0.50 ML O/W(110) in the (2×1) phase (3-fold hollow sites), reaction MoO2Cl2 → MoO2Cl* + Cl*, A = 1.13 nm², P = 10 Pa | transition-state theory on rev-vdW-DF2//r2SCAN+rVV10 (remark: this method missed its lab check on sticking probabilities; a lower path may exist; a structure isn't fully relaxed; other bonds change too) | log10 of the reverse rate constant in s⁻¹ (250 °C): 6.4
alpha-cristobalite SiO2(101) with 4.9 surface Si-H sites/nm², reaction Si-H* + RuCp2 → Si-Ru(C5H5)* + CpH (RuCp2 = bis(cyclopentadienyl)ruthenium), A = 1.63 nm², P = 10 Pa | transition-state theory on ωB97M-V//r2SCAN+rVV10 (remark: r2SCAN+rVV10 missed its lab check on sticking probabilities) | Arrhenius activation energy of the reaction from the adsorbed state (250 °C): 2.69 eV | log10 of the rate constant of the reaction from the adsorbed state in s⁻¹ (250 °C): -12.4 | log10 of the reverse rate constant in s⁻¹ (250 °C): 11.4 | log10 of the reaction probability per collision (250 °C): -24.4
bare TiN(100) surface, RuO4 adsorbed on a full inhibitor layer of acetic acid (bound by AcOH → C2H3O2* + ½ H2; 5.6 per nm²), less one molecule per cell,, cell footprint 1.78 nm² | r2SCAN+rVV10 (remark: its electronic state is in doubt) | shortest distance from the molecule's O to the surface's Ti: 1.76 Å | height of the precursor's Ru above the undisturbed layer's top heavy atom: -0.7 Å | net Bader charge of the adsorbed molecule: -1.59 e
bare Ru(0001), reaction Ru(tmm)(CO)3 → C7H5O3Ru* + H* (by C-H scission; Ru(tmm)(CO)3 = tricarbonyl(trimethylenemethane)ruthenium) at a full inhibitor layer of (dimethylamino)dimethyl(octyl)silane (bound by SiMe2(nOct)(NMe2) → SiC12H28N* + ½ H2; 1.9 per nm²), less one molecule per cell,, 1.57 nm² cell | optB88-vdW//r2SCAN+rVV10 (remark: not checked against measurements; the reference layer relaxed to a lower form) | reaction energy (from the separated reactants to the adsorbed products): -1.07 eV
clean Cu(111), reaction [C6H6N]* + SiH3(NSi2H6) → NSi2H6* + [C6H6N]SiH3 at a full inhibitor layer of aniline (bound by aniline → C6H6N* + ½ H2; 5.4 per nm²), A = 1.48 nm², P = 10 Pa | transition-state theory on rev-vdW-DF2//r2SCAN+rVV10 (remark: not checked against measurements; a surface atom is drawn up, over an unknown barrier; an inhibitor lifts off the surface, over an unknown barrier; from a constrained structure, not a true saddle; the final products' energy is unknown; with estimated vibrations) | log10 of the net rate per site in s⁻¹, ignoring competing reactions (150 °C): -27.0 | log10 of the net rate per site in s⁻¹, ignoring competing reactions (250 °C): -22.2 | log10 of the net rate per site in s⁻¹, ignoring competing reactions (350 °C): -19.0
a-Al2O3 slab with 7.2 surface OH per nm², reaction O-H* + ZnEt2 → O-ZnEt* + C2H6 (ZnEt2 = diethylzinc) at a full inhibitor layer of aniline (bound by aniline + OH* → C6H6N* + H2O; 4.5 per nm²), A = 1.11 nm², P = 10 Pa | transition-state theory on HSE06-D3(BJ)//r2SCAN+rVV10 (remark: not checked against measurements; one patch of a glass that a learned potential made; the slab has a lower form; with estimated vibrations) | log10 of the net rate per site in s⁻¹, ignoring competing reactions (150 °C): -18.9 | log10 of the net rate per site in s⁻¹, ignoring competing reactions (250 °C): -15.5 | log10 of the net rate per site in s⁻¹, ignoring competing reactions (350 °C): -13.2
aminated (001) surface of monoclinic HfO2 with bridging NH2 and OH densities of 3.8 and 3.8 nm⁻², respectively, MoO2Cl2 adsorbed, cell footprint 1.06 nm² | transition-state theory on HSE06-D3(BJ)//r2SCAN+rVV10 (remark: not checked against measurements; the slab has a lower form) | Arrhenius activation energy of molecular desorption (250 °C): 2.03 eV | log10 of the rate constant of molecular desorption in s⁻¹ (150 °C): -6.2 | log10 of the rate constant of molecular desorption in s⁻¹ (250 °C): -1.6 | log10 of the rate constant of molecular desorption in s⁻¹ (350 °C): 1.6 | log10 of the rate constant of molecular desorption in s⁻¹ (450 °C): 3.8
La2O3(0001) (hexagonal, hydroxylated, 10.0 OH/nm²), reaction [C6H6N]* + MoO2Cl2 → Cl* + [C6H6N]MoO2Cl at a full inhibitor layer of aniline (bound by aniline + OH* → C6H6N* + H2O; 3.3 per nm²), cell footprint 1.20 nm² | optB88-vdW//r2SCAN+rVV10 (remark: not checked against measurements; other bonds change too; the slab has a lower form; the surface has many forms, and lower ones may exist) | reaction energy (from the separated reactants to the adsorbed products): -1.71 eV